Simulation summary

Q: What does TM give for the neutral lithium interstitial in O8Rb (P4/mmm) (36-atom cell, Rb-rich) (remark: doubtful: it includes the strain energy of another functional's geometry)?
A: The defect formation energy is -1.97 eV.

Q: What does r²SCAN give for a neutral phosphorus-on-copper antisite defect in Cu4P2Sc (P4_2/mnm) (28-atom cell, from the pure elements)?
A: The defect formation energy is 1.95 eV.

Task: estimate the MACE-MPA-0 (machine-learned potential) result for a neutral vacant calcium site (20-fold site) in B2Ca3Pt6Si (C2/m) (36-atom cell, from the pure elements).
Answer: defect formation energy 1.95 eV

Q: What does HSE give for a neutral vacant germanium site (site 2 of 7) in CGe7Si4 (Cm) (36-atom cell, from the pure elements) (remark: doubtful: it includes the strain energy of another functional's geometry)?
A: The defect formation energy is 2.44 eV.

Q: What does MACE-MPA-0 (machine-learned potential) give for the neutral argon interstitial in ordered Rb0.5K0.5SrI3 (R3) (30-atom cell, from the pure elements)?
A: The defect formation energy is 0.44 eV.

Q: What does HSE give for a neutral Pd vacancy in MgPd2Au5 (Pbam) (32-atom cell, from the pure elements) (remark: doubtful: it includes the strain energy of another functional's geometry)?
A: The defect formation energy is 1.46 eV.

Task: estimate the GGA-PBEsol result for a neutral hafnium-on-cobalt antisite defect in Co2HfSc (P4/mmm) (32-atom cell, from the pure elements).
Answer: defect formation energy 2.75 eV

Q: What does HSE give for a neutral vacant carbon site (site 1 of 6) in C6Nb3Si2W (P3m1) (36-atom cell, from the pure elements) (remark: doubtful: it includes the strain energy of another functional's geometry)?
A: The defect formation energy is 1.92 eV.

Task: estimate the GGA-PBEsol result for a neutral germanium-on-phosphorus antisite defect in Ge3P4 (P-43m) (28-atom cell, Ge-rich).
Answer: defect formation energy 0.68 eV

Task: estimate the PET-OMAD-S (machine-learned potential) result for a neutral vacant yttrium site (site 2 of 3) in La3S8Y5 (R-3m) (32-atom cell, from the pure elements).
Answer: defect formation energy 1.50 eV

Task: estimate the SCAN+rVV10 result for a neutral vacant sodium site (site 2 of 2) in BiBr6KNa2 (R3) (30-atom cell, from the pure elements) (remark: doubtful: it includes the strain energy of another functional's geometry).
Answer: defect formation energy 4.57 eV

Q: What does r2SCAN-L give for the neutral hydrogen interstitial in F7FrTl2 (Cmmm) (30-atom cell, from the pure elements) (remark: doubtful: it includes the strain energy of another functional's geometry)?
A: The defect formation energy is 2.17 eV.

Q: What does AM05 give for a neutral vacant germanium site (site 2 of 2) in ordered Ge0.25Si0.75 (P3m1) (32-atom cell, Ge-rich) (remark: doubtful: it includes the strain energy of another functional's geometry)?
A: The defect formation energy is 3.27 eV.

Q: What does HSE give for a neutral native phosphorus interstitial in In3N2P (P1) (24-atom cell, from the pure elements)?
A: The defect formation energy is 2.51 eV.

Q: What does GGA-PBEsol give for a neutral native lanthanum interstitial in La2NaTe4Tl (P2/m) (32-atom cell, from the pure elements)?
A: The defect formation energy is 0.02 eV.

Q: What does HSE give for a neutral Ca interstitial in CaLaAl2Si2 (P-3m1) (24-atom cell, from the pure elements) (remark: doubtful: it includes the strain energy of another functional's geometry)?
A: The defect formation energy is 2.59 eV.